Computed values

- TaNbCrC3 (Imm2, #44): PET-OMat-S (machine-learned potential) (remark: without LO-TO splitting) top zone-centre optical mode 676 1/cm
- ordered ZnS0.5Se0.5 (P3m1, #156), (0001) biaxial strain, ε_∥ = +3%, ε_⊥ = 0: DFT (PBEsol) (remark: without LO-TO splitting) top zone-centre optical mode 283 1/cm
- WMo3C4 (Pmm2): SevenNet-0 (machine-learned potential) (remark: without LO-TO splitting) top zone-centre optical mode 652 1/cm
- Zn2GeO3 (P3m1, #156): DFT (LDA) (remark: without LO-TO splitting) top zone-centre optical mode 556 1/cm
- rocksalt titanium nitride (Fm-3m, #225), (001) biaxial strain, ε_∥ = +1.5%, ε_⊥ = 0: AM05 (remark: without LO-TO splitting) top zone-centre optical mode 531 1/cm
- SnGe3 (P-3m1), -1.6% biaxial strain in the (0001) plane: PET-OMat-S (machine-learned potential) (remark: without LO-TO splitting) top zone-centre optical mode 263 1/cm
- AgAl (Pmmn): PET-MAD-S 1.6 (machine-learned potential) (remark: without LO-TO splitting) top zone-centre optical mode 275 1/cm
- ordered PbGe0.5Si0.5O4 (C2/m, #12): SevenNet-l3i5 (machine-learned potential) (remark: without LO-TO splitting) top zone-centre optical mode 689 1/cm